Calculated properties

[r2SCAN+rVV10] monoclinic KNaBi2Ti2O8 (P21, monoclinic): smallest separation ΔE_min to the next band for near-edge hole states = 0.00 eV, mh* along the lightest direction = 1.98 m_e, energy separation between the VBM and the opposite-spin valence band edge = 0.00 eV, energy separation between the highest and second-highest valence bands at the VBM k-point = 0.00 eV